Computed values

With PBEsol, we obtain for a (110)-oriented surface of zinc-blende SiGe (3.9 Å thick hydrogen-passivated film) a slab thickness between the outermost non-H nuclei of 1.921 Å and a shortest distance between non-H atoms of 2.384 Å.